MgFe5O8 (magnesium iron oxide) (space group Imm2, no. 44) / PBE+U / largest single-site spin moment (m_max): 4.300 μB